glassy CaMgSi2O6, one N2 molecule by transition-state theory on PBE0-D3(BJ) on r2SCAN+rVV10 geometries (remark: not checked against measurements; a learned potential made the glass; uncertain by an order of magnitude or more; a real film may be far more permeable; in some cells a lower path may be missing) -> 5-cell median of log₁₀ permeability at 25 °C in the dilute limit, with permeability in mol·m/(m²·s·Pa) -50.4, 5-cell median of log₁₀ permeability at 200 °C in the dilute limit, with permeability in mol·m/(m²·s·Pa) -37.5, 5-cell median of log₁₀ permeability at 400 °C in the dilute limit, with permeability in mol·m/(m²·s·Pa) -30.8, 5-cell median of log₁₀ permeability at 900 °C in the dilute limit, with permeability in mol·m/(m²·s·Pa) -24.0
glassy TiO2, one triplet O2 molecule by transition-state theory on rev-vdW-DF2 on r2SCAN+rVV10 geometries (remark: not checked against measurements; a learned potential made the glass; the search can miss sites where the gas takes an electron or reacts; uncertain by an order of magnitude or more; a real film may be far more permeable; in some cells what the saddle joins is unconfirmed, or the gas is partly an ion, which semilocal DFT favours, or some of the gas's spin passes to the glass, or the barrier is only a lower bound for its path, or a lower path may be missing, or the top is approximate, as no saddle converged) -> 5-cell median of log₁₀ permeability at 25 °C in the dilute limit, with permeability in mol·m/(m²·s·Pa) -69.6, 5-cell median of log₁₀ permeability at 200 °C in the dilute limit, with permeability in mol·m/(m²·s·Pa) -49.6, 5-cell median of log₁₀ permeability at 400 °C in the dilute limit, with permeability in mol·m/(m²·s·Pa) -39.5